r²SCAN run on TaFe3 (P-4m2) finished: maximum local magnetic moment = 3.15 μB, volume magnetization μ_0M = 1.47 T, spin polarization ratio at the Fermi energy (absolute value) = 2 %, energetic preference for ferromagnetism over the lowest-lying alternative ordering = 52 meV per magnetic atom
r²SCAN run on Na2CdO2 (No. 9) finished: calculated direct band gap = 1.28 eV
r²SCAN run on double perovskite LiBa2ReO6 (Fm-3m), no spin finished: volume per atom = 13 Å³ per atom
HSEsol run on RaCd2As2 (P-3m1) finished: volume per atom = 28 Å³ per atom